Simulation summary

We ran r²SCAN on Pt₇I₈Br₆ in P1, No. 1 and found that its bulk modulus B0 is 9 GPa.